Formula, Space group, System, Functional, Calculated smallest direct gap [eV]
Cd4Hg2SSe5, P3m1, "+1.6% biaxial strain in the (11-20) plane, other dimensions held", HSE06+D3(BJ), 0.606